compound & symmetry & case & theory & remark & energy relative to the P3m1 structure [meV/atom] \\
\hline
4H-SiC & P63mc & started as P63mc (form 1) & PET-OMat-S (machine-learned potential) & - & -537.8 \\
CuPt-ordered GaInSb₂ & - & - & r²SCAN & - & -11.17 \\
InAlN₂ (indium aluminum nitride) & I4̄2d & - & BLYP & doubtful: it includes the strain energy of another functional's geometry & -91.13 \\
RuNi & R-3m & - & RPBE & doubtful: it includes the strain energy of another functional's geometry & 16.79 \\
B2 CuTi & Pm3̄m & started as P4/mmm & MACE-MPA-0 (machine-learned potential) & - & -134.9 \\
B2 TiAl & Pm-3m & - & WC & doubtful: it includes the strain energy of another functional's geometry & -166.1 \\
zinc-blende GeSi & F4̄3m & - & GFN1-xTB (tight binding) & - & -1.41 \\
SnGe & P63/mmc & - & GFN1-xTB (tight binding) & doubtful: it relaxed to a cell whose proportions differ from the given one's by over 8% & -193.0 \\
InScN2 & Pna21 & - & PBEsol & - & 0.05 \\
PtCu intermetallic & Pm3̄m & - & PBE & doubtful: it includes the strain energy of another functional's geometry & 11.95 \\
ZnS & P63/mmc & - & PW91 & doubtful: it includes the strain energy of another functional's geometry & 342.5 \\
Y₃ScO₆ (yttrium scandium oxide) & R3̄ & - & PBEsol & - & -91.82 \\
cubic perovskite LaO₃Sc & Pm3̄m & - & LDA & - & -59.24 \\
Mg₃ZnO₄ (magnesium zinc oxide) & Pm3̄m & - & PBE & - & -30.53 \\
ZrNbN₂ (zirconium niobium nitride) & P4/mmm & - & PET-MAD-S 1.6 (machine-learned potential) & - & -274.8 \\